Q: What does r2SCAN+rVV10 give for one He atom in MgSiO3 in the amorphous state (at one cell's bottleneck, in a ring of 1 Mg, 4 Si and 5 O atoms, centred 1.71 Å from the nearest atom of the undisturbed glass, closest contact He to O 2.12 Å, at the transition state) (remark: a learned potential made the glass)?
A: The highest harmonic normal-mode frequency of the gas species with the glass network fixed is 710 cm⁻¹ and the 2nd highest harmonic vibrational wavenumber of the guest in the rigid glass is 430 cm⁻¹.

Task: estimate the r2SCAN+rVV10 result for one Kr atom in amorphous GeSe2 (at one cell's bottleneck, in a ring of 10 Ge and 10 Se atoms, centred 2.55 Å from the nearest atom of the undisturbed glass, closest contact Kr to Se 3.10 Å, at the transition state) (remark: a learned potential made the glass).
Answer: highest harmonic normal-mode frequency of the gas species with the glass network fixed 110 cm⁻¹ and 2nd highest harmonic vibrational wavenumber of the guest in the rigid glass 80 cm⁻¹